Crystal & Theory & Remark & Barrier height from the separately adsorbed reactants [eV] \\
\hline
reaction ZrCp2Cl2* + SiH3* → ZrCp2Cl* + SiH3Cl* on Si-terminated ZrSi2(021) (axes c < a < b) & rev-vdW-DF2 & this method missed its lab check; the barrier may be far too high, as the path may not begin at the reactant's lowest pose & 1.56 \\